First-principles data

A gain peak (mostly the O-H stretch of weakly hydrogen-bonded OH bonded to Si; the 3rd highest in wavenumber of 3 such) in the infrared difference spectrum (after less before, reacting groups only, field normal to the surface, 20 cm-1 line width) of the step O-H* + HfCp2Cl2 → O-Hf(C5H5)2Cl* + HCl on α-cristobalite SiO2(101) with 4.9 single silanols per nm² (1.6 nm² cell) was studied in r²SCAN+rVV10 (remark: such values missed their lab check in r2SCAN+rVV10; the product may have lower forms), where its harmonic wavenumber equals 3674 cm^-1.